DFT results

1. pyroxene CaNiGe2O6: HSE06 formation energy -2.03 eV atom⁻¹
2. orthorhombic Mn2Co in Imma, no. 74: r2SCAN average volume per atom 12.6 Å^3/atom
3. hexagonal Cu6ZnGe in P-6m2, no. 187: PBEsol average volume per atom 11.9 Å^3/atom
4. tetragonal CsTi2OTe2 in P4/mmm, no. 123: r2SCAN+rVV10 elongation ratio of the Wulff shape 1, flatness of the Wulff polyhedron 1.73, relative area of the most exposed facet family in the Wulff construction 38 %, weighted surface energy of the Wulff shape 0.59 J/m^2, ΔE_f (5 nm particle) -1.595 eV atom⁻¹, sphericity Ψ of the equilibrium particle shape 0.88
5. orthorhombic Ba2MnTe3(101) surface in Pnma, no. 62: r2SCAN+rVV10 γ_surf 0.50 J/m^2
6. tetragonal Sc2TiIr5B2(311) surface in P4/mbm, no. 127: PBEsol workfunction 4.43 eV
7. tetragonal Hf2Zr8NiSb5 in I422, no. 97: r2SCAN area fraction of {001} facets in the Wulff shape 0.7 %
8. Mg2HgTe3 in I-4m2: r2SCAN density 5.09 g/cm³, decomposition energy (negative if stable) 10 meV/atom, cohesion energy 2.55 eV atom⁻¹
9. Ga4GeSb2Te in I-42m, (102) surface: the study of adsorption in HSE06+D4 (starting from r2SCAN's structures) HSE06-D4 adsorption energy of CO -0.41 eV
10. rock-salt lead telluride: G0W0 from r2SCAN theoretical QP gap at the G0W0 level 1.24 eV; vs experiment: band gap = 0.32 eV (direct)
11. triclinic ordered BeSiSb0.0625As0.9375P in P1, no. 1: r2SCANh formation energy -0.37 eV atom⁻¹
12. tetragonal PbZr2O2(001) surface in I4/mmm, no. 139: r2SCAN workfunction 5.14 eV
13. orthorhombic ZrWMo in Imma, no. 74: RPBE (remark: +1.56 eV and +1.56 eV on other faces) RPBE adsorption energy difference E_ads(H) − E_ads(N) 1.289 eV
14. Sn11ReO24 in Pmmm: r2SCAN average volume per atom 12.0 Å^3/atom
15. Ge4Te3S in P2/c: an optimally tuned hybrid (PBE-based) optimally tuned α_SR 20.5 %, quadratic spread of the Wannier function used to tune the functional 4.58 Å²
16. monoclinic cadmium tetrabromoaluminate in Pc, no. 7: r2SCAN+rVV10 formation energy -1.20 eV atom⁻¹
17. Ta6C3N in R3, (11-26) surface: r2SCAN γ_surf 2.90 J/m^2
18. orthorhombic Ca2WO5 in Pnma, no. 62: r2SCAN+rVV10 net magnetization 0.00 μB per atom
19. tetragonal Zr3SiO8 in I-42m, no. 121: r2SCAN+rVV10 formation energy -3.60 eV atom⁻¹
20. cubic ordered Mg0.75Cd0.25S in P-43m, no. 215: HSE06 theoretical band gap E_g 3.77 eV
21. orthorhombic La3Pd3Zn8(001) surface in Immm, no. 71: the study of a molecule's splitting in DFT (r2SCAN, on a path from the gas that only a learned potential relaxed) (remark: on (001)) H2S dissociation barrier starting from the gas-phase molecule at the r2SCAN level 0.00 eV
22. orthorhombic La11Rh4In9 in Cmmm, no. 65: r2SCAN+rVV10 surface energy of the most stable facet and termination 0.90 J/m^2, WF of the most easily formed facet in its most stable termination 2.92 eV
23. rhombohedral Ba2Ag2Te3 in R-3m, no. 166: SCAN average volume per atom 34.6 Å^3/atom
24. monoclinic La2NiS in C2/m, no. 12: r2SCAN+rVV10 density 6.02 g/cm³, cohesion energy 5.33 eV atom⁻¹, DOS at E_F 0.541 per eV per atom